Simulation summary

Formula & Theory & Result \\
\hline
S-doped W Σ13(510) GB (interstitial position 1, 2-fold cell) & r2SCAN meta-GGA & E_seg per defect -3.78 eV; volume expansion per unit boundary area 0.423 Å; area-specific resistance 1.070 fΩ m² \\
B for Ge in the film (site 11, with 5 Ni and 2 Ge as neighbours) at a contact of amorphous Ni0.50Ge0.50 on Ge, sample 2 & a tunnelling model on HSE06 with spin–orbit coupling & log10(ρc [Ω·cm²]) -9.20 \\
a (10-13) grain boundary in Ru with C in hole 1 and C for its tight atom & r2SCAN meta-GGA & E_seg per defect -0.0922 eV; volume expansion per unit boundary area 0.832 Å; area-specific resistance 0.6914 fΩ m² \\
the insertion of B(OH) into H3C-SiH3 & CCSD(T) at the basis limit & ΔE‡ for insertion 114.23 kJ mol⁻¹; E(products) − E(reactants) -202.03 kJ mol⁻¹; triplet energy of the inserting species relative to its singlet 299.75 kJ mol⁻¹ \\
oxygen adsorbed on -3%-strained Ni(111) with a subsurface Cu layer & PET-MAD (a learned potential) & ΔE_ads(O, θ = 1/4 ML) -3.50 eV; oxygen adsorption energy for the coverage step from 1/4 to 1/2 ML -2.19 eV; O adsorption energy (θ = 1/2 → 1 ML) -0.297 eV; frequency of the oxygen vibration normal to the surface at 1/4 ML coverage 579 cm⁻¹ \\
insertion of AlCl into the H₃Si–SiH₃ bond & CCSD(T) (PySCF, jul-cc-pV(D+d)Z) & ΔE‡ for insertion 156.04 kJ mol⁻¹; E(products) − E(reactants) -48.97 kJ mol⁻¹; triplet energy of the inserting species relative to its singlet 287.68 kJ mol⁻¹ \\
W Σ5(310) grain boundary & r2SCAN meta-GGA & γ_GB 2.39 J/m2; volume expansion per unit boundary area 0.315 Å; area-specific resistance 1.072 fΩ m² \\
oxygen on Pb(111) at +4% strain & r2SCAN (VASP, free layers: 2, k points: 12, layers: 4, spin orbit: False) & ΔE_ads(O, θ = 1/4 ML) -1.71 eV; oxygen adsorption energy for the coverage step from 1/4 to 1/2 ML -1.77 eV; O adsorption energy (θ = 1/2 → 1 ML) -1.68 eV; frequency of the oxygen vibration normal to the surface at 1/4 ML coverage 250 cm⁻¹ \\
a Σ19(331) grain boundary in Co with F in hole 1 & r2SCAN meta-GGA & E_seg per defect -2.34 eV; γ_GB -1.45 J/m2; volume expansion per unit boundary area 0.918 Å \\
aluminum dopant replacing silicon at site 3 of atomic plane 2 (coordinated by 4 Si) at the interface between silicon and amorphous Ni₀.₅₀Si₀.₅₀, sample 4 & a tunnelling model on r2SCAN (VASP, relaxed) & log10(ρc [Ω·cm²]) -9.32 \\
atomic oxygen on a +6% strained Cu(111) surface & HSE06 (our DFT code, free layers: 2, k points: 12, layers: 4) & ΔE_ads(O, θ = 1/4 ML) -1.42 eV; oxygen adsorption energy for the coverage step from 1/4 to 1/2 ML -0.262 eV; O adsorption energy (θ = 1/2 → 1 ML) 1.29 eV; work function at 1/4 ML relative to the clean surface 1.14 eV \\
oxygen on Ni(111) at +4% strain & r2SCAN (VASP, free layers: 2, k points: 12, layers: 4) & ΔE_ads(O, θ = 1/4 ML) -2.77 eV; oxygen adsorption energy for the coverage step from 1/4 to 1/2 ML -1.99 eV; O adsorption energy (θ = 1/2 → 1 ML) -0.566 eV; work function at 1/4 ML relative to the clean surface 0.88 eV \\